Simulation summary

formula & symmetry & system & theory & remark & result \\
\hline
the gas-phase ion-pair formation e⁻ + Ga(vinyl)3 → Ga(vinyl)2⁺ + C2H3⁻ + e⁻ & - & - & B2GP-PLYP-D3(BJ)//ωB97X-D3(BJ) & not checked against measurements & thermochemical reaction threshold ΔE(0 K) 9.04 eV \\
CMo$_{2}$ & Pbcn & vacancy-assisted ruthenium migration, substituting for Mo, with an Mo vacancy partner, cell setting a < c < b & PBEsol on r2SCAN geometries & not checked against measurements & solute–vacancy binding enthalpy at 0 K (positive when the pair is bound) 0.37 eV \\
Al-terminated Al$_{3}$Ta(110) with one Al atom in the surface plane replaced by Cl & - & off-site relaxation of Cl & RPBE on rescaled rev-vdW-DF2 geometries & the same calculation in rev-vdW-DF2 missed its lab check on pure metals & Cl_Al defect formation energy with chemical potentials fixed by gas-phase HCl minus ½ H$_{2}$ for Cl and the elemental solid for Al 0.15 eV; impurity segregation energy, E(this site) − E(same site type 5.3 Å deep) -4.07 eV \\
amorphous InGaZnO$_{4}$ bearing 6.9 OH groups per square nanometer & - & Si atom (in C2H6Si; bonded to 2 C, and to 2 O of the surface) of the adsorbed product of the step O-H* + O-SiMe2(NMe2)* → (O)2SiMe2* + HNMe2 (earlier: SiMe2(NMe2)2 binds at O-H and loses NMe2 as HNMe2), 0.86 nm⁻² coverage & HSE06 ΔSCF on r2SCAN+rVV10 geometries & not checked against measurements; one small patch, and a learned potential made the glass; the surface is metastable, as it has a lower form; the product may have lower forms & Si 2p3/2 XPS peak shift in binding energy, referenced to the Si site bonded to 2 N and 2 C in SiMe2(NMe2)2 gas -0.36 eV \\
amorphous 3:1:2 indium-gallium-zinc oxide & - & O atom (bonded to 1 In, 1 Ga and 1 Zn; 3.17 Å from the defect) at interstitial H (charge -1; as H on metal; nearest metals Zn at 1.8 Å, In at 1.9 Å, In at 2.8 Å, Zn at 3.1 Å and Ga at 3.3 Å) & r²SCAN & not checked against measurements; a learned potential made the glass; usually not the lowest form at this charge; without the cell's charged background, about 0.2 eV higher per unit of positive charge; with the core hole its sign may differ & initial-state O 1s core-level binding energy shift relative to the O average in the defect-free film -0.30 eV; initial-state oxygen 1s core-electron binding energy minus that of the same atom without the defect -0.02 eV \\
formation of the [Hf(C$_{6}$H$_{5}$O$_{7}$)(OH)$_{2}$(H$_{2}$O)$_{2}$]⁻ anion by H⁺ release from aqueous [Hf(C$_{6}$H$_{5}$O$_{7}$)(OH)(H$_{2}$O)$_{3}$] & - & ligand, in any protonation state: citrate & ωB97M-V/C-PCM//B3LYP-D4 with no outer waters and a literature proton hydration energy & the same calculation in ωB97M-V/SMD missed its lab check & acidity constant pK_a at 25 °C -0.8 \\
Mo & - & molybdenum-vacancy-assisted migration of molybdenum-site gold, path: the lowest for long-range travel & GGA-PBEsol & this method missed its lab check & migration energy E$_{m}$ at ΔV/V$_{0}$ = -1.5% (hydrostatic) 1.395 eV; migration energy E$_{m}$ at ΔV/V$_{0}$ = +1.5% (hydrostatic) 1.375 eV; activation energy for migration in the most favorable orientation, (110) biaxial strain of -2% 1.294 eV; activation energy for migration in the most favorable orientation, (110) biaxial strain of +2% 1.303 eV; lowest migration barrier over all orientations with uniaxial stress along [100] giving -1% strain 1.372 eV; lowest migration barrier over all orientations with uniaxial stress along [100] giving +1% strain 1.371 eV \\
B$_{2}$Ti & P6/mmm & cobalt at an interstitial site (Co$_{i}$) & RPBE on r2SCAN geometries & not checked against measurements; may not be converged with the cell's size & dissolution energy of Co, referenced to bulk Co 6.89 eV \\
AlN & - & hydrogen at an interstitial site neighboring a magnesium-for-aluminum substitution (H$_{i}$–Mg$_{Al}$), charge 0, atom: N with 1 H at 1.03 Å, 3 Al at 1.95 to 1.96 Å and 1 Mg at 2.13 Å, 1.0 Å from the defect & PBEsol ΔSCF on r2SCAN geometries & such values missed their lab check & N 1s core-level shift (CLS) referenced to the ideal bulk crystal 1.42 eV \\
reaction Cu(P(CH3)3)(acac)* → Cu(P(CH3)3)* + acac* on Al-terminated θ-CuAl2(001) & - & acac: acetylacetonate & harmonic transition-state theory on rev-vdW-DF2 & this method missed its lab check on barriers; the barrier may be too low, as DFT didn't follow the whole path & log10 of the reactive uptake coefficient per gas-surface collision at T = 300 °C 0.0 \\
Al$_{3}$Y & P6$_{3}$/mmc & Y-rich by 0.2 at.% & RPBE + transition-state theory with r2SCAN vibrations & the same calculation in r2SCAN missed its lab check on diffusion in compounds; a lower path may exist & in-plane (basal) diffusion activation energy Q of Al at 300 °C (net atomic transport, not tracer) 2.28 eV; log10 of the mass-transport (not tracer) diffusion coefficient of Al in cm²/s at 100 °C in the basal plane -33.2; log10 of the mass-transport (not tracer) diffusion coefficient of Al in cm²/s at 300 °C in the basal plane -22.5; log10 of the mass-transport (not tracer) diffusion coefficient of Al in cm²/s at 400 °C in the basal plane -19.5 \\
interstitial oxygen in amorphous indium gallium zinc oxide (In:Ga:Zn = 2:1:3) & - & at a site where it rests at charge 0 as a peroxide ion, with O bonded to Ga at 1.91 Å, In at 2.38 Å, and O bonded to Zn at 2.01 Å, Zn at 2.02 Å, Zn at 2.15 Å & HSE06 (relaxed in HSE06) & a learned potential made the glass; not checked against measurements, and a related check on crystals missed; one site in one model; includes a lasting rearrangement of the glass & effective correlation energy U_eff -1.05 eV \\
4H-CSi & - & aluminum-for-silicon substitution (AlSi), 4H polytype, charge 0, spin 1/2, on the hexagonal site of Si, about C1 symmetry, nucleus: C with 3 Si at 1.85 to 1.86 Å and 1 Al at 1.99 Å, 3.23 Å from the atom with the most spin & r2SCAN on HSE06 geometries & the cell is far too small for this state; sensitive to the k-mesh; in a test radical the isotropic part was over 25% off the all-electron value & isotropic HFCC for ¹³C 7.91 MHz; axial component b of the carbon-13 hyperfine tensor (A∥ = a + 2b) 6.44 MHz \\
the aqueous cleavage of the Si-Si bond of Si(SiH3)(OH)2-SiH3 (a cluster model of silicon) by OH⁻ with N(CH3)4⁺ & - & 3 further explicit waters, etchant at 1 mol/L, its parts already together, associative path & ωB97M-V/C-PCM//B3LYP-D4 & this method missed its lab check & Gibbs free energy of association of the separated reactants into the reactant complex at 25 °C -35.3 kJ mol⁻¹; Gibbs free energy of the first transition state (Si-O bond formation) relative to the separated reactants at 25 °C 16.7 kJ mol⁻¹; ΔG of the first intermediate (adduct) vs. separated reactants at 25 °C -1.3 kJ mol⁻¹; G(INT2) − G(separated reactants) at 25 °C (bond broken, new group on the center) -36.7 kJ mol⁻¹; ΔG(TS3, H transfer) vs. separated reactants at 25 °C -36.9 kJ mol⁻¹; free energy of the product complex with respect to the isolated reactants at 25 °C -137.4 kJ mol⁻¹ \\
the reaction AlH2Cl* → AlHCl* + H* on Al-terminated γ-TiAl(110) & - & - & harmonic transition-state theory on RPBE//rev-vdW-DF2 & a bond is so stretched that an adsorbate may be little more than its pieces & log10 k$_{f}$(200 °C) in s⁻¹ 11.6; log10 k$_{f}$(300 °C) in s⁻¹ 11.8; log10 k$_{f}$(400 °C) in s⁻¹ 11.9 \\
HfO$_{4}$Si & I4$_{1}$/amd & oxygen divacancy (VO–VO), minimum-energy configuration at every charge state & HSE & not checked against measurements & variation in defect formation energy with Fermi level at the top of the valence band, charge state +2, isotropic volume change of -1.5% -2 meV; variation in defect formation energy with Fermi level at the top of the valence band, charge state +2, isotropic volume change of +1.5% -11 meV; formation energy at +2% (001) biaxial strain relative to the unstrained crystal, charge state +2, Fermi level at the valence band maximum -140 meV; ΔE$_{form}$ (-1% strain, uniaxial stress ∥ [100], q = +2, E$_{F}$ at VBM, most stable orientation) -39 meV; ΔE$_{form}$ (+1% strain, uniaxial stress ∥ [100], q = +2, E$_{F}$ at VBM, most stable orientation) -101 meV \\
amorphous SiO2 with 4.1 OH per nm² & - & reaction O-[C3H9Si]* + MoOCl4 → O-MoCl4(O[C3H9Si])* at a full inhibitor layer of (dimethylamino)trimethylsilane (bound by SiMe3(NMe2) + H* → SiC3H9* + C2H7N; 2.8 per nm²), 1.45 nm² cell, gas at 10 Pa & transition-state theory on rev-vdW-DF2//r2SCAN+rVV10 & not checked against measurements; one patch of a glass that a learned potential made; the product can fall back, so it assumes a further step that takes 1 s; the slab has a lower form; with estimated vibrations & log₁₀ of the net reaction rate per surface site (s⁻¹) at 250 °C, side reactions ignored -16.1; log₁₀ of the net reaction rate per surface site (s⁻¹) at 400 °C, side reactions ignored -14.6; log₁₀ of the net reaction rate per surface site (s⁻¹) at 550 °C, side reactions ignored -14.5 \\
gas-phase dissociative ionization e⁻ + SiCl2(NMe2) → SiCl(NMe2)⁺ + Cl + 2 e⁻ & - & - & PBE0-D3(BJ)//ωB97X-D3(BJ) & not checked against measurements & thermochemical reaction threshold ΔE(0 K) 11.27 eV \\
the reaction RuH2(PF3)3* → RuH(PF3)3* + H* on Ru(0001) & - & - & rev-vdW-DF2 & this method puts whole depositions too far uphill & Δ$_{r}$E for separately adsorbed species -0.18 eV \\
HfO$_{4}$Zr & Pc & hydrogen at an interstitial site neighboring an aluminum-for-zirconium substitution (H$_{i}$–Al$_{Zr}$), polar orthorhombic phase, Hf and Zr in alternate (001) planes, charge -2, atom: O with 1 Al at 2.00 Å, 2 Hf at 2.10 to 2.24 Å and 1 Zr at 2.39 Å, 2.0 Å from the defect & r²SCAN & - & net Bader charge on O in the ground state -1.42 e; Δq$_{Bader}$(O) relative to the pristine bulk -0.08 e \\
a-Si$_{3}$N$_{4}$ with 4.3 NH$_{2}$/nm² and 4.3 NH/nm² & - & (1-ethyl-1,4-cyclohexadiene)(ethylbenzene)ruthenium adsorbed on a full inhibitor layer of acetylacetone (enol) (bound by Hacac + NH2* → C5H7O2* + NH3; 3.4 per nm²), less one molecule per cell,, slab cell with a surface area of 1.16 nm² & transition-state theory on optB88-vdW//r2SCAN+rVV10 & not checked against measurements; one patch of a glass that a learned potential made; the slab has a lower form; with estimated vibrations & activation energy for molecular desorption from the Arrhenius equation at 250 °C 1.01 eV; log10 of the rate coefficient for molecular desorption in s⁻¹ at 150 °C 7.0; log10 of the rate coefficient for molecular desorption in s⁻¹ at 250 °C 9.3; log10 of the rate coefficient for molecular desorption in s⁻¹ at 350 °C 10.9 \\
Si–Cl bond cleavage in SiH$_{3}$-Cl by F⁻ in aqueous solution & - & extra explicit waters: 3, etchant: 1 M, mechanism: associative & ωB97M-V/SMD//B3LYP-D4 & this method missed its lab check & electronic energy of the entrance-channel complex relative to the separated-reactant asymptote -15.3 kJ mol⁻¹; electronic energy of the intermediate adduct with respect to the isolated reactants -90.1 kJ mol⁻¹; electronic energy change from the isolated reactants to the product complex -104.5 kJ mol⁻¹ \\
adsorbate-free Co(0001) surface & - & ordered monolayer of the alcohol C4H10O (R-OH → RO* + ½ H2, R = butyl), molecular coverage 4.76 nm⁻², 1 per periodic cell & rev-vdW-DF2 & not checked against measurements & monolayer formation energy per molecule from the uncoated substrate and the vapor (negative values favorable) -1.00 eV; reaction energy per unit area relative to the uncoated surface and gas-phase molecules (negative = favorable) -4.8 eV/nm²; φ (uncoated substrate) 5.23 eV \\
Al$_{7}$GaN$_{8}$ & Cm & chromium-for-aluminum substitution (CrAl), alloy with ordered site occupancy, 4b crystallographic site with 4 adjacent nitrogen atoms, 1.89 Å away on average & r²SCAN & - & chromium Bader net charge at a total defect charge of +3 1.91 e; chromium Bader net charge at a total defect charge of +2 1.85 e; chromium Bader net charge at a total defect charge of +1 1.75 e; chromium Bader net charge at a total defect charge of 0 1.59 e; chromium Bader net charge at a total defect charge of -1 1.28 e; chromium Bader net charge at a total defect charge of -2 0.87 e \\
Br-loss channel forming SiFBr⁻ in DEA to gaseous SiFBr$_{2}$ & - & - & PBE0-D3(BJ)//ωB97X-D3(BJ) & not checked against measurements & thermochemical reaction threshold ΔE(0 K) 1.21 eV \\
bare C54-TiSi2(001) & - & reaction MoO2Cl2 → MoO2Cl* + Cl* at a full inhibitor layer of pyridine (bound by pyridine → C5H4N* + H*; 3.8 per nm²), less one molecule per cell,, 1.57 nm² cell, gas at 10 Pa & transition-state theory on r2SCAN+rVV10 & not checked against measurements; from a constrained structure, not a true saddle; other bonds change too; the slab has a lower form; with estimated vibrations & log10 of the back-reaction rate constant in s⁻¹ at 400 °C 11.6 \\
first-formed intermediate in the aqueous reaction of HF with the GaP model cluster Ga(OH)$_{2}$(H$_{2}$O)-PH$_{2}$ that cleaves the gallium–phosphorus bond & - & 4 further explicit waters, etchant at 1 mol/L, a path on which the metal first binds the new group; at this point: with the bond whole and no new group other than water on the metal & ωB97M-V/SMD//B3LYP-D4 & - & Ga-P Wiberg bond order (bond to the leaving group) 0.68; IAO-derived charge of the gallium center 1.22 e; leaving-phosphorus IAO charge 0.32 e \\
reaction Ir(MeCp)(chd)* → Ir(MeCp)* + chd* on Ir(211) & - & chd: 1,3-cyclohexadiene & rev-vdW-DF2 & DFT didn't follow the whole path; an earlier saddle may be higher & stretched Ir-C bond length in the TS geometry (bond breaking) 2.98 Å; TS imaginary mode frequency with a frozen slab (absolute value) 75 cm^-1; Q$_{ads}$^TS (Bader, net) -0.26 e; ΔZPE‡ (forward) -0.02 eV \\
slab model of the orthorhombic Pca21 HfO$_{2}$ (001) surface (free-standing, 6 cation layers) & - & c-axis polarization, 26 Å² cell, 1 H$_{2}$O added to each surface, 1 H⁺ relocated from the positively poled to the negatively poled surface & r2SCAN+rVV10 & the same calculation in HSE06 missed its lab check; sensitive to the arrangement of H; the k-mesh can miss a band edge & ionisation energy I from bulk E$_{v}$ at the surface with positive bound charge 6.94 eV; ionisation energy from the bulk band edge (polarisation's negative face) 5.70 eV \\
phosphosilicate glass with one P to eight Si (modelled as Si32P4O74) & - & reaction P-O + HCl → P-Cl + H-O of one molecule with one P-O bond, at one 1.57 Å bond picked as typical, with the attacked P bonded to 4 O, and the leaving O to 1 P and 1 Si at an angle of 122° to the bond & r2SCAN+rVV10 & barely checked against measurements; the glass is a bond-switching model; probably about 0.2 eV too low, to judge by coupled cluster on molecules & TS energy (relative to the isolated molecule and bare glass) 2.14 eV; E$_{a}$ (from the molecule's lowest state next to the bond) 2.61 eV \\
RuAl & Pm-3m & interstitial O, most stable site, O next to 2 Al and 4 Ru & r²SCAN & rough, from a coarse k-mesh & defect relaxation volume 7.8 Å3 \\
AsNiSe & P2$_{1}$3 & r2SCAN-optimized geometry & LAK + Boltzmann transport with a constant relaxation time & the same calculation in r2SCAN missed its lab check on Hall coefficients for a constant mean free path; the mean Hall coefficient's sign depends on the scattering that is assumed & weak-field ordinary Hall coefficient at 295 K -2.51 ×10⁻¹⁰ m³/C \\